DFT results

| crystal | symmetry | functional | formation enthalpy [eV atom⁻¹] |
|---|---|---|---|
| La6Sn3O2 | I4/mmm | r2SCAN+rVV10 | -1.73 |